clean GaN (10-10) facet, reaction Zn(C2H5)2(g) → ZnC2H5* + C2H5* (dissociative adsorption; ZnC2H5 goes to the N atom and C2H5 to the Ga atom) at two top atoms that face each other across a trough (bare Ga and bare N), 1.32 nm² surface cell; ωB97M-V//r²SCAN+rVV10 (remark: not checked against measurements); ΔE_rxn from the separated reactants to the product -2.29 eV
hydroxylated monoclinic HfO2(-111), with 2.3 terminal OH and 2.3 bridging OH per nm², reaction O-SiH3* + H2O → O-SiH2(OH)* + H2 (co-reactant's ligand exchange; following O-H* + SiH3(NiPr2) → O-SiH3* + HNiPr2; the grafted Si is bonded to two O of the surface), 1.31 nm² supercell; r²SCAN+rVV10; reaction-induced change in the cell's outward surface dipole, with any gaseous byproduct removed, relative to the surface before the step 0.16 e Å
F/Si(100) at a coverage of 13.5 atoms/nm² (starting from the clean p(2×2) buckled-dimer surface), one impact of a neutral 25 eV Xe atom, normally incident, aimed 0.72 Å from F at height 1.0 Å and 1.81 Å from Si at depth 0.2 Å, substrate temperature 0 K, depths relative to the highest substrate atom, negative above it; r²SCAN molecular dynamics (remark: the total energy wasn't well conserved; one trajectory, not a mean); kinetic energy of the impinging particle at a simulation time of 63.8 fs 8.99 eV; kinetic energy of the impinging particle at a simulation time of 82.7 fs 6.31 eV; kinetic energy of the impinging particle at a simulation time of 191.1 fs 1.89 eV; kinetic energy of the impinging particle at a simulation time of 350.1 fs 0.98 eV; kinetic energy of the impinging particle at a simulation time of 551.1 fs 1.72 eV; kinetic energy of the impinging particle at a simulation time of 698.1 fs 2.13 eV
a-InGaZnO (In:Ga:Zn = 5:1:3), O atom (bonded to 3 In and 1 Zn; 3.32 Å from the defect) at an O vacancy (charge 0; the missing O was bonded to 2 In and 2 Zn; nearest metals Zn at 1.5 Å, In at 1.9 Å, In at 2.0 Å, Zn at 2.9 Å and Zn at 3.5 Å); HSE06 on r²SCAN geometries (remark: such values missed their lab check; a learned potential made the glass; the structure isn't a minimum in HSE06); ¹⁷O C_Q -1.54 MHz
a-InGaZnO (In:Ga:Zn = 1:2:1), H atom (neighbours In at 1.76 Å (which has 5 O), Ga at 2.06 Å (4 O); nearest O at 2.41 and 2.58 Å) at an O vacancy with two H 2.2 and 4.7 Å away (charge +2; as one H on metal and a hydroxyl; the missing O was bonded to 2 In, 1 Ga and 1 Zn; the metals nearest to the vacant site are Zn at 2.0 Å, Ga at 2.1 Å, In at 2.5 Å, In at 2.9 Å and Ga at 3.2 Å); r²SCAN (remark: such values missed their lab check, which had only other elements; a learned potential made the glass); ²H C_Q 0.048 MHz; EFG asymmetry parameter η 0.39
(101) surface of α-cristobalite SiO2 with 4.9 Q³ silanols/nm², band of the O-H stretch of weakly hydrogen-bonded OH bonded to Si (the lower in wavenumber of 2 such; one mode per cell) at the reacting site after the step Mg-O-H* + HfCl4 → Mg-O-HfCl3* + HCl (earlier: MgCp2 binds at O-H and loses Cp as CpH, then H2O replaces the grafted group's Cp with OH, releasing CpH), cell area 1.6 nm²; PBEsol (remark: the product may have lower forms); mean bond length ⟨r⟩ of the stretching bonds 0.983 angstrom
FeAl (space group Pm-3m), under [111] uniaxial tensile stress; r²SCAN (remark: a lower, probably false magnetic state was set aside; run without spin, though a magnetic state lies lower at the highest stress); volume strain εV in tension at ε = 1% 0.6 %; volume strain εV in tension at ε = 2.5% 1.6 %; volume strain εV in tension at ε = 5% 3.1 %; volume strain εV in tension at ε = 7.5% 4.6 %; volume strain εV in tension at ε = 10% 6.1 %; volume strain εV in tension at ε = 12.5% 7.4 %
Si2N2O (space group Cmc2_1), (B_{Si}–Al_{Si}) defect complex, charge +1, spin 3/2, about C1 symmetry, nucleus: Si with 1 O at 1.61 Å and 3 N at 1.69 to 1.78 Å, 1.78 Å from the atom with the most spin; HSE06 (remark: the isotropic part lacks core polarization); ²⁹Si HFC Axx (principal value of smallest magnitude) 9.58 MHz; ²⁹Si A-tensor principal component of second-largest magnitude 9.82 MHz; largest-magnitude principal value of the ²⁹Si hyperfine tensor 10.1 MHz
the gas-phase protolysis Si(CH3)3(N(CH3)2) + HBr → SiBr(CH3)3 + HN(CH3)2; ωB97X-D3(BJ); relative entropy ΔS of the singlet TS in step 2 of 2 at 298 K and 1 bar (separated reactants as zero) -171.0 J/(mol K); change in zero-point energy from the free reactants to the transition state of step 2 of 2 on the singlet surface 25.4 kJ mol⁻¹
diamond (C), Au_{C}, charge -1, spin 1, about C3v symmetry, nucleus: C with 4 C at 1.52 to 1.55 Å, 3.94 Å from the atom with the most spin, mean of 6 alike; r²SCAN on HSE06 geometries; net spin within the atom's Voronoi cell 0.031 electrons
amorphous oxide of Ga and Zn in the atomic ratio 1:1, O atom (bonded to 3 Ga at 1.84 to 1.89 Å), melt-quench model no. 6, without defects; r²SCAN (remark: such values missed their lab check; a learned potential made the glass); ¹⁷O C_Q 5.91 MHz; EFG asymmetry parameter η 0.40
β-Si3N4(0001) covered with NH2 (6.0 nm⁻²) and NH (6.0 nm⁻²), band of the rock of NH2 bonded to Si (mixed with the motion of the slab's own bonds; 7 modes per cell) at the reacting site before the step N-H* + HfI4 → N-HfI3* + HI, cell area 1.5 nm²; rev-vdW-DF2 (remark: not checked against measurements); absolute IR intensity A per cell (E-field perpendicular to the surface) 6.6 km/mol
substitutional Ir at the Ti site 4.0 Å below the Al-terminated Al3Ti(110) surface; BEEF-vdW on rescaled rev-vdW-DF2 geometries (remark: the same calculation in rev-vdW-DF2 missed its lab check on pure metals); formation energy of substitutional Ir on the Ti site (referenced to the elemental solids) -0.34 eV
an extra Sb atom in organosilicate glass (SiCOH) with one methyl group to three Si, charge +1, Fermi level at mid-gap, mean over cells' lowest sites; HSE06 on r²SCAN geometries (remark: not checked against measurements; the glass is a bond-switching model); solution energy (atomic Sb reference) 0.17 eV
β-Ga2O3, (H_{i}–Fe_{Ga}) defect complex, on Ga bonded to 6 O at 2.00 Å on average, magnetization 4 μB per cell at charge +2 and 5 μB per cell at charge +1; HISS + one-dimensional multiphonon theory with HSE06 coupling (remark: the pair isn't bound at some charges; the host also self-traps holes; the repulsion is overstated; such values missed their lab check badly, and real capture can be far faster); σp(T = 300 K) for direct multiphonon capture of a hole at a defect of charge +1 2.2e-21 cm²
HfZrO4 (space group Pc), (V_{O}–Y_{Hf}) defect complex, polar orthorhombic phase, Hf and Zr in alternate (001) planes, charge 0, spin 1/2, on the O site with 2 Hf and 1 Zr at a mean 2.11 Å, about C1 symmetry, nucleus: Zr with 6 O at 2.03 to 2.22 Å, with the most spin; DD-PBE0 on HSE06 geometries (remark: the isotropic part lacks core polarization); b(⁹¹Zr) (axial hf coupling, A∥ = a + 2b) -12.9 MHz
interstitial Ir atom in organosilicate glass (SiCOH) with CH3:Si = 1:1, charge state q = +2, electron chemical potential at midgap, average over the cells' most stable sites; HSE06 on r²SCAN geometries (remark: not checked against measurements; the glass is a bond-switching model); solution energy (atomic Ir reference) 1.05 eV
bilayer of WSiGeN4 (N-Si-N-W-N-Ge-N from the bottom) in AbBcBbA BaAcAaB stacking, anion positions in capital letters, lowest atomic plane first; HSE06-D3(BJ) on r²SCAN+rVV10 geometries (remark: not checked against measurements); ΔV (top vacuum − bottom vacuum) -1082.0 mV
Pca2₁ Hf0.5Zr0.5O2 with 12.5% Sc on cation sites, compensated by vacancies on 3.12% of O sites, -2% biaxial strain relative to the polar phase's (111) plane, lowest-energy orientation for this phase, one Hf14Zr14Sc4O62 SQS cell; r²SCAN+rVV10 (remark: not checked against measurements; the polar phase is strongly distorted; the best-oriented polar phase is strongly distorted); total energy relative to the ferroelectric orthorhombic (Pca2_1) film -0.3 meV per formula unit
amorphous Ga-Zn oxide (Ga:Zn = 1:2), Zn atom (bonded to 4 O at 1.89 to 2.09 Å), defect-free, quenched sample 4; r²SCAN (remark: such values missed their lab check; a learned potential made the glass); ⁶⁷Zn quadrupole coupling constant (C_Q) 25.0 MHz; EFG asymmetry parameter η 0.68
non-crystalline TiSi2O6, one CO molecule, at one cell's bottleneck, in a ring of 3 Ti, 4 Si and 7 O atoms, centred 1.93 Å from the nearest atom of the undisturbed glass, closest contact C to O 2.40 Å; r²SCAN+rVV10 (remark: not checked against measurements; a learned potential made the glass); percolation barrier for permeation through the glass, measured from the free gas 0.75 eV; diffusion barrier (highest point on the lowest-barrier path through the glass, relative to the lowest-energy site) 1.16 eV; permeation-barrier zero-point correction ΔE_ZPE 0.05 eV
gas-phase ligand-exchange reaction SiBr4 + Al(C2H5)3 → SiBr3CH2CH3 + Al(C2H5)2Br; r²SCAN-D4//ωB97X-D3(BJ) (remark: not checked against measurements); ΔH‡ (298 K, singlet path, vs. separated reactants) 71.6 kJ mol⁻¹
SiO2 on (11-20) 4H-SiC, C vacancy (charge +1; spin moment 1 μB; 2.2 Å into the 4H-SiC from the interface; nearest its centre are O at 0.3 Å, Si at 1.9 Å and Si at 1.9 Å) in a stack; PBEsol on HSE06 geometries (remark: atoms' shifts narrowly missed their lab check; one small model of the interface; atoms move off their sites); defect-induced C 1s core-level binding-energy shift without final-state effects, for an individual atom 3.2 Å from the defect centre 0.45 eV
substitutional S on the Si site with added H near the Si4O5N2/Si(001) interface, at a depth of 2.9 Å in the Si from interface 1; r²SCAN (remark: one site in one model; shallow levels aren't counted); ground-state charge state in the p-type limit (EF at the Si VBM) 1 e; stable charge state with the Fermi level at the conduction band minimum of Si 0.00 e
bare TiN(100), reaction AlMe2(OiPr) → AlMe(OiPr)* + Me* (dissociative adsorption), 1.16 nm² cell; RPBE//r²SCAN+rVV10 (remark: not checked against measurements; its electronic state is in doubt); ΔE_rxn from the separated reactants to the product 1.07 eV
(001) silicon with HfO2 over an interlayer of SiO2, interstitial H (charge -1; 0.9 Å into the Si from the Si/SiO2 interface at the channel's upper face; nearest its centre are H at 0.0 Å, Si at 1.6 Å and O at 2.3 Å) in a stack; PBEsol on HSE06 geometries (remark: atoms' shifts narrowly missed their lab check; one small model of the interface); defect-induced Si 2p core-level binding-energy shift without final-state effects, for an individual atom 1.6 Å from the defect centre -0.90 eV; defect-induced O 1s core-level binding-energy shift without final-state effects, for an individual atom 2.3 Å from the defect centre -0.90 eV; defect-induced O 1s core-level binding-energy shift without final-state effects, for an individual atom 2.5 Å from the defect centre -0.39 eV; defect-induced initial-state Si 2p binding-energy shift for one atom 2.7 Å from the defect center (3rd highest value among 3 site types at that distance) -0.67 eV; defect-induced Si 2p BE shift without final-state effects (one atom 2.7 Å from the defect center, 2nd highest signed value of the 3 site types there) -0.59 eV; defect-induced Si 2p XPS binding energy shift in the initial-state approximation for the one atom of the highest-valued of 3 types located 2.7 Å from the center of the defect -0.29 eV
Ir (space group Fm-3m), magnesium atoms randomly occupying iridium lattice sites, N_defects/N_sites = 12.0/100; PBEsol; root-mean-square displacement of atoms from their ideal lattice positions 0.04 angstrom; ε_max, largest principal strain against the volume-matched perfect crystal, in any cell, ±2 pp 0.1 %
bimolecular oxidative-addition reaction between RhCl(CO)(g) and Cl2(g) producing RhCl3(CO)(g); r²SCAN-D4//ωB97X-D3(BJ) (remark: the same calculation in ωB97M-V missed its lab check on activation energies; DFT didn't confirm the whole path; spin-contaminated; a lower saddle may exist; part of the path wasn't followed, so the barrier may be higher); singlet TS enthalpy at 298 K with respect to the isolated reactants -112.0 kJ mol⁻¹
single He atom inserted into amorphous WSi2, mean across supercells; r²SCAN (remark: not checked against measurements; a learned potential made the glass); zero-point correction to the activation energy of permeation (from He gas) 0.08 eV
clean Si(001)-2×1, with its top two layers of Ge, reaction SiH3CH3(g) → SiH2CH3* + H* (dissociative adsorption) at the two atoms of one dimer (bare Ge and bare Ge), 2.36 nm² cell; transition-state theory on HSE06-D3(BJ)//r²SCAN+rVV10 (remark: r2SCAN+rVV10 missed its lab check on barriers; a lower path may exist); base-10 logarithm of the rate constant (s⁻¹) at 800 °C, with the adsorbed state as the initial state 9.1; base-10 logarithm of the rate constant (s⁻¹) at 1000 °C, with the adsorbed state as the initial state 9.6
gas-phase dissociative electron attachment e⁻ + MgCp(SiH3) → Mg(SiH3)⁻ + Cp; ωB97M-V//ωB97X-D3(BJ) (remark: not checked against measurements); thermochemical threshold at 0 K 2.38 eV
Pca2₁ HfO2 with 6.25% La on cation sites, compensated by vacancies on 1.56% of O sites, (001) film, -2% biaxial strain, Hf30La2O63 SQS cell, homogeneous polarization switching via the tetragonal phase; r²SCAN+rVV10 (remark: the tetragonal structure is distorted); average relative displacement of anions and cations on polarization reversal 0.545 angstrom; path-averaged effective charge of an anion -2.02 e